Simulation summary

Within DFT-r2SCAN, La3RhIn3Pb2 (space group P-62m) is found to have an imaginary part of the interband dielectric function at 0.5 eV of 15, an imaginary part of the interband dielectric function at 0.75 eV of 21, an imaginary part of the interband dielectric function at 1 eV of 26, an imaginary part of the interband dielectric function at 1.25 eV of 32, an imaginary part of the interband dielectric function at 1.5 eV of 25 and an imaginary part of the interband dielectric function at 2 eV of 20.
Within DFT-r2SCAN, NiIr3 (space group C2/m) is found to have an imaginary part of the interband dielectric function at 0.5 eV of 151, an imaginary part of the interband dielectric function at 0.75 eV of 119, an imaginary part of the interband dielectric function at 1 eV of 95, an imaginary part of the interband dielectric function at 1.25 eV of 76, an imaginary part of the interband dielectric function at 1.5 eV of 58 and an imaginary part of the interband dielectric function at 2 eV of 35.
Ta3Mo (space group Cmmm) was studied in DFT-r2SCAN, where its imaginary part of the interband dielectric function at 0.5 eV equals 80, its imaginary part of the interband dielectric function at 0.75 eV equals 43, its imaginary part of the interband dielectric function at 1 eV equals 23, its imaginary part of the interband dielectric function at 1.25 eV equals 15, its imaginary part of the interband dielectric function at 1.5 eV equals 14 and its imaginary part of the interband dielectric function at 2 eV equals 15.
Within DFT-r2SCAN, SrPdPtGa₂ (space group P4/nmm) is found to have an imaginary part of the interband dielectric function at 0.5 eV of 86, an imaginary part of the interband dielectric function at 0.75 eV of 58, an imaginary part of the interband dielectric function at 1 eV of 38, an imaginary part of the interband dielectric function at 1.25 eV of 24, an imaginary part of the interband dielectric function at 1.5 eV of 18 and an imaginary part of the interband dielectric function at 2 eV of 13.
Within DFT-r2SCAN, YCuZnGe₂ (space group I4̄m2) is found to have an imaginary part of the interband dielectric function at 0.5 eV of 65, an imaginary part of the interband dielectric function at 0.75 eV of 24, an imaginary part of the interband dielectric function at 1 eV of 20, an imaginary part of the interband dielectric function at 1.25 eV of 20, an imaginary part of the interband dielectric function at 1.5 eV of 18 and an imaginary part of the interband dielectric function at 2 eV of 18.
DyNiAl₂ (space group Cmcm) was studied in DFT-r2SCAN, where its imaginary part of the interband dielectric function at 3 eV equals 11 and its imaginary part of the interband dielectric function at 5 eV equals 9.2.
Within DFT-r2SCAN, YV₂B₆ (space group P6/mmm) is found to have an imaginary part of the interband dielectric function at 3 eV of 13 and an imaginary part of the interband dielectric function at 5 eV of 8.5.
Within DFT-r2SCAN, Nb₄Al₂C (space group Fd3̄m) is found to have an imaginary part of the interband dielectric function at 3 eV of 15 and an imaginary part of the interband dielectric function at 5 eV of 12.
Hf₃Co₂Rh (space group P4/mmm) was studied in DFT-r2SCAN, where its imaginary part of the interband dielectric function at 3 eV equals 16 and its imaginary part of the interband dielectric function at 5 eV equals 13.
Within DFT-r2SCAN, SrLaRh₄ (space group F4̄3m) is found to have an imaginary part of the interband dielectric function at 0.5 eV of 47, an imaginary part of the interband dielectric function at 0.75 eV of 54, an imaginary part of the interband dielectric function at 1 eV of 62, an imaginary part of the interband dielectric function at 1.25 eV of 45, an imaginary part of the interband dielectric function at 1.5 eV of 40 and an imaginary part of the interband dielectric function at 2 eV of 17.
Within DFT-r2SCAN, Cu3SiS4 (space group I-42m) is found to have an imaginary part of the interband dielectric function at 0.5 eV of 16, an imaginary part of the interband dielectric function at 0.75 eV of 6.7, an imaginary part of the interband dielectric function at 1 eV of 3.1, an imaginary part of the interband dielectric function at 1.25 eV of 1.3, an imaginary part of the interband dielectric function at 1.5 eV of 0.95 and an imaginary part of the interband dielectric function at 2 eV of 0.39.
ScMg₂Sn₂ (space group Cmcm) was studied in DFT-r2SCAN, where its imaginary part of the interband dielectric function at 3 eV equals 16 and its imaginary part of the interband dielectric function at 5 eV equals 4.9.
BaPt₆Sb₄ (space group I4̄2m) was studied in DFT-r2SCAN, where its imaginary part of the interband dielectric function at 3 eV equals 13 and its imaginary part of the interband dielectric function at 5 eV equals 6.9.
Pd3Cu2In2 (space group C2/m) was studied in DFT-r2SCAN, where its imaginary part of the interband dielectric function at 0.5 eV equals 37, its imaginary part of the interband dielectric function at 0.75 eV equals 14, its imaginary part of the interband dielectric function at 1 eV equals 13, its imaginary part of the interband dielectric function at 1.25 eV equals 14, its imaginary part of the interband dielectric function at 1.5 eV equals 8.7 and its imaginary part of the interband dielectric function at 2 eV equals 8.5.
Pd₆AlGe (space group P4/mmm) was studied in DFT-r2SCAN, where its imaginary part of the interband dielectric function at 3 eV equals 15 and its imaginary part of the interband dielectric function at 5 eV equals 5.8.
Within DFT-r2SCAN, Y₂Pt₉Cu (space group P4/mmm) is found to have an imaginary part of the interband dielectric function at 0.5 eV of 89, an imaginary part of the interband dielectric function at 0.75 eV of 59, an imaginary part of the interband dielectric function at 1 eV of 40, an imaginary part of the interband dielectric function at 1.25 eV of 26, an imaginary part of the interband dielectric function at 1.5 eV of 23 and an imaginary part of the interband dielectric function at 2 eV of 25.
Within DFT-r2SCAN, LaMg2Al9 (space group R-3m) is found to have an imaginary part of the interband dielectric function at 3 eV of 13 and an imaginary part of the interband dielectric function at 5 eV of 3.3.
Mg₆AgGa₂ (space group C2/m) was studied in DFT-r2SCAN, where its imaginary part of the interband dielectric function at 0.5 eV equals 126, its imaginary part of the interband dielectric function at 0.75 eV equals 95, its imaginary part of the interband dielectric function at 1 eV equals 86, its imaginary part of the interband dielectric function at 1.25 eV equals 54, its imaginary part of the interband dielectric function at 1.5 eV equals 34 and its imaginary part of the interband dielectric function at 2 eV equals 23.
Within DFT-r2SCAN, Ni3Cu (space group P4/mmm) is found to have an imaginary part of the interband dielectric function at 0.5 eV of 124, an imaginary part of the interband dielectric function at 0.75 eV of 81, an imaginary part of the interband dielectric function at 1 eV of 47, an imaginary part of the interband dielectric function at 1.25 eV of 38, an imaginary part of the interband dielectric function at 1.5 eV of 29 and an imaginary part of the interband dielectric function at 2 eV of 19.
NiMn₂S₄ (space group Fd3̄m) was studied in DFT-r2SCAN, where its imaginary part of the interband dielectric function at 0.5 eV equals 40, its imaginary part of the interband dielectric function at 0.75 eV equals 31, its imaginary part of the interband dielectric function at 1 eV equals 21, its imaginary part of the interband dielectric function at 1.25 eV equals 15, its imaginary part of the interband dielectric function at 1.5 eV equals 11 and its imaginary part of the interband dielectric function at 2 eV equals 7.8.
NiIr2 (space group Immm) was studied in DFT-r2SCAN, where its imaginary part of the interband dielectric function at 3 eV equals 16 and its imaginary part of the interband dielectric function at 5 eV equals 6.7.
Ba₂Sn₃Bi₂ (space group C2/m) was studied in r2SCAN+rVV10, where its imaginary part of the interband dielectric function at 0.5 eV equals 55, its imaginary part of the interband dielectric function at 0.75 eV equals 45, its imaginary part of the interband dielectric function at 1 eV equals 34, its imaginary part of the interband dielectric function at 1.25 eV equals 26, its imaginary part of the interband dielectric function at 1.5 eV equals 23 and its imaginary part of the interband dielectric function at 2 eV equals 19.
Within DFT-r2SCAN, NbVMo₁₄ (space group Cmmm) is found to have an imaginary part of the interband dielectric function at 3 eV of 23 and an imaginary part of the interband dielectric function at 5 eV of 19.
Rh₃H₈ (space group Pm3̄m) was studied in DFT-r2SCAN, where its imaginary part of the interband dielectric function at 0.5 eV equals 22, its imaginary part of the interband dielectric function at 0.75 eV equals 11, its imaginary part of the interband dielectric function at 1 eV equals 23, its imaginary part of the interband dielectric function at 1.25 eV equals 28, its imaginary part of the interband dielectric function at 1.5 eV equals 24 and its imaginary part of the interband dielectric function at 2 eV equals 11.
Ni₂Zn₂Ga (space group C2/m) was studied in DFT-r2SCAN, where its imaginary part of the interband dielectric function at 0.5 eV equals 21, its imaginary part of the interband dielectric function at 0.75 eV equals 18, its imaginary part of the interband dielectric function at 1 eV equals 23, its imaginary part of the interband dielectric function at 1.25 eV equals 23, its imaginary part of the interband dielectric function at 1.5 eV equals 18 and its imaginary part of the interband dielectric function at 2 eV equals 12.
Within DFT-r2SCAN, MgAgInGa (space group R3m) is found to have an imaginary part of the interband dielectric function at 3 eV of 17 and an imaginary part of the interband dielectric function at 5 eV of 2.3.
Within DFT-r2SCAN, BaAg₄In (space group F4̄3m) is found to have an imaginary part of the interband dielectric function at 0.5 eV of 55, an imaginary part of the interband dielectric function at 0.75 eV of 55, an imaginary part of the interband dielectric function at 1 eV of 21, an imaginary part of the interband dielectric function at 1.25 eV of 22, an imaginary part of the interband dielectric function at 1.5 eV of 26 and an imaginary part of the interband dielectric function at 2 eV of 25.
Within DFT-r2SCAN, La7Co2Zn2 (space group Cmmm) is found to have an imaginary part of the interband dielectric function at 3 eV of 11 and an imaginary part of the interband dielectric function at 5 eV of 5.4.
TiCrB₄ (space group Immm) was studied in DFT-r2SCAN, where its imaginary part of the interband dielectric function at 3 eV equals 13 and its imaginary part of the interband dielectric function at 5 eV equals 9.5.
Y₂NiPt (space group Pmc2₁) was studied in DFT-r2SCAN, where its imaginary part of the interband dielectric function at 3 eV equals 11 and its imaginary part of the interband dielectric function at 5 eV equals 7.1.
δ-ZrH2 (space group Fm-3m) was studied in DFT-r2SCAN, where its imaginary part of the interband dielectric function at 3 eV equals 9.6 and its imaginary part of the interband dielectric function at 5 eV equals 9.2.
Ni₆SnSb (space group P4/mmm) was studied in DFT-r2SCAN, where its imaginary part of the interband dielectric function at 3 eV equals 8.6 and its imaginary part of the interband dielectric function at 5 eV equals 9.1.